First-principles data

rev-vdW-DF2 gives an antiparallel bilayer of H-WTe2 on H-MoTe2 in AbA AcA stacking (registry given bottom first, anions in caps, strained to a shared lattice constant a) (remark: not checked against measurements; sensitive to the choice of valence shells) an energy relative to AbA BaB stacking of 101.49 meV per unit cell and an interlayer spacing between the facing atomic planes of 4.136 Å. DFT (LDA) gives a bilayer of MoSSe (S-Mo-Se from the bottom) on MoSSe (Se-Mo-S from the bottom) midway between AbA BaB and AbA CbC stacking (site letters run upward through the stack, cations lowercase and anions uppercase) (remark: not checked against measurements) an energy relative to AbA BaB stacking of 23.19 meV per unit cell and an interlayer spacing between the facing atomic planes of 3.027 Å. rev-vdW-DF2 predicts that a bilayer of WSSe (Se-W-S from the bottom) on MoSSe (Se-Mo-S from the bottom) in AbA CbC stacking (sites lettered from the bottom, anions in capitals, strained to a common lattice) (remark: not checked against measurements; sensitive to the choice of valence shells) has an energy relative to AbA BaB stacking of 21.32 meV per unit cell and an interlayer spacing between the facing atomic planes of 3.179 Å. rev-vdW-DF2 in Quantum ESPRESSO on VASP's geometries predicts that an antiparallel bilayer of MoSe2 midway between AbA BaB and AbA CbC stacking (sites lettered from the bottom, anions in capitals) (remark: not checked against measurements; sensitive to the choice of valence shells) has an energy relative to AbA BaB stacking of 21.64 meV per unit cell. RPA@PBEsol on r2SCAN+rVV10 geometries predicts that a bilayer of WSSe (Se-W-S from the bottom) on MoSe2 midway between AbA BaB and AbA CbC stacking (registry given bottom first, anions in caps, strained to a shared lattice constant a) (remark: not checked against measurements; sensitive to the layer spacing, which this method didn't relax) has an energy relative to AbA BaB stacking of 24.65 meV per unit cell. r2SCAN+rVV10 gives a bilayer of H-WSTe (S-W-Te from the bottom) on MoSe2 with its upper layer shifted 5/6 of the cell's long diagonal from AbA AcA stacking (sites lettered from the bottom, anions in capitals, strained to a common lattice, AbA BaB is at 1/3) (remark: not checked against measurements) an energy relative to AbA BaB stacking of 48.73 meV per unit cell, an interlayer spacing between the facing atomic planes of 3.512 Å and an electrostatic potential step (vacuum above minus below) of 1427.3 mV. r2SCAN+rVV10 gives an antiparallel bilayer of WS2 in AbA AcA stacking (site letters run upward through the stack, cations lowercase and anions uppercase) (remark: not checked against measurements) an energy relative to AbA BaB stacking of 66.89 meV per unit cell and an interlayer spacing between the facing atomic planes of 3.696 Å. optB86b-vdW gives a bilayer of WSSe (Se-W-S from the bottom) on WSSe (S-W-Se from the bottom) in AbA AcA stacking (site letters run upward through the stack, cations lowercase and anions uppercase) (remark: not checked against measurements; sensitive to the choice of valence shells) an energy relative to AbA BaB stacking of 69.05 meV per unit cell and an interlayer spacing between the facing atomic planes of 3.777 Å. optB86b-vdW gives an antiparallel bilayer of MoS2 midway between AbA BaB and AbA CbC stacking (site letters run upward through the stack, cations lowercase and anions uppercase) (remark: not checked against measurements; sensitive to the choice of valence shells) an energy relative to AbA BaB stacking of 20.16 meV per unit cell and an interlayer spacing between the facing atomic planes of 3.185 Å. r2SCAN+rVV10 predicts that a bilayer of WSSe (Se-W-S from the bottom) on WSe2 midway between AbA BaB and AbA CbC stacking (registry given bottom first, anions in caps, strained to a shared lattice constant a) (remark: not checked against measurements) has an energy relative to AbA BaB stacking of 23.92 meV per unit cell, an interlayer spacing between the facing atomic planes of 3.434 Å and an electrostatic potential step (vacuum above minus below) of -699.2 mV. HSE06-D3(BJ) on r2SCAN+rVV10 geometries predicts that an antiparallel bilayer of MoSe2 on WSe2 in AbA AcA stacking (registry given bottom first, anions in caps, strained to a shared lattice constant a) (remark: not checked against measurements; sensitive to the layer spacing, which this method didn't relax) has an energy relative to AbA BaB stacking of 138.09 meV per unit cell. DFT (LDA) gives a bilayer of MoSSe (Se-Mo-S from the bottom) on MoSe2 in AbA CbC stacking (sites lettered from the bottom, anions in capitals, strained to a common lattice) (remark: not checked against measurements) an energy relative to AbA BaB stacking of 38.01 meV per unit cell, an interlayer spacing between the facing atomic planes of 3.243 Å, an electrostatic potential step (vacuum above minus below) of -704.6 mV, an interlayer shear mode of rigid layers of 11.0 cm-1 and an interlayer breathing mode of rigid layers of 25.7 cm-1. r2SCAN+rVV10 predicts that a bilayer of H-WSTe (Te-W-S from the bottom) on WSe2 with its upper layer shifted 5/6 of the cell's long diagonal from AbA AcA stacking (sites lettered from the bottom, anions in capitals, strained to a common lattice, AbA BaB is at 1/3) (remark: not checked against measurements) has an energy relative to AbA BaB stacking of 55.56 meV per unit cell, an interlayer spacing between the facing atomic planes of 3.834 Å and an electrostatic potential step (vacuum above minus below) of -1393.7 mV. DFT (LDA) gives an antiparallel bilayer of H-MoTe2 in AbA AcA stacking (site letters run upward through the stack, cations lowercase and anions uppercase) (remark: not checked against measurements) an energy relative to AbA BaB stacking of 105.84 meV per unit cell and an interlayer spacing between the facing atomic planes of 4.150 Å. rev-vdW-DF2 predicts that an antiparallel bilayer of WSe2 in AbA AcA stacking (site letters run upward through the stack, cations lowercase and anions uppercase) (remark: not checked against measurements; sensitive to the choice of valence shells) has an energy relative to AbA BaB stacking of 75.16 meV per unit cell and an interlayer spacing between the facing atomic planes of 3.762 Å.